Computed values

| crystal | system | method | calculated excitation energy of the lowest bright exciton (using the G0W0 quasiparticle gap) [eV] |
|---|---|---|---|
| wurtsalt ZnZrN₂ | gap: G0W0 | the Bethe-Salpeter equation (on r2SCAN's bands, from G0W0's gap) | 3.68 |